DFT results

Calculations on Ta₂VB₆ in P6/mmm, hexagonal with DFT (r2SCAN) yield a plasma frequency of 5.99 eV, a √⟨v_F²⟩ of 6.13 ×10⁵ m/s, a product of electrical resistivity ρ and carrier mean free path λ of 8.90 ×10⁻¹⁶ Ω m², a plasma frequency along the direction where it is lowest of 5.41 eV, a max. plasma freq. of 6.26 eV and a ρ × λ (best axis) of 8.16 ×10⁻¹⁶ Ω m².